Computed values

Compound, Symmetry, Case, Method, Remark, Result
low-cristobalite SiO₂(101) carrying 4.9 single (Q³) SiOH groups per 100 Å², -, "reaction O-Si(SiCl3)Cl2* + glycol → O-Si(SiCl3)Cl(OCH2CH2OH)* + HCl (co-reactant's ligand exchange; following O-H* + Si2Cl6 → O-Si(SiCl3)Cl2* + HCl; the grafted Si is bonded to one O of the surface; SiCl3 = trichlorosilyl), 1.63 nm² cell", r2SCAN+rVV10, so low a frequency is only rough, lower bound on the transition state's imaginary frequency 57 cm-1
monoclinic HfO2, P21/c, "Sn on Hf's site next to interstitial Cu, in its lowest form at each charge", HSE06, the supercell may bias an open shell's anisotropy; not checked against measurements, "change in formation energy at a hydrostatic volume change of -1.5% (charge +2, Fermi level at the valence band top) 125 meV; change in formation energy at a hydrostatic volume change of +1.5% (charge +2, Fermi level at the valence band top) -157 meV; change in formation energy at -2% biaxial strain in the (001) plane (charge +2, Fermi level at the valence band top) 134 meV; change in formation energy at +2% biaxial strain in the (001) plane (charge +2, Fermi level at the valence band top) -225 meV; change in formation energy at -1% strain under uniaxial stress along [100] (charge +2, Fermi level at the valence band top) 27 meV; change in formation energy at +1% strain under uniaxial stress along [100] (charge +2, Fermi level at the valence band top) -32 meV"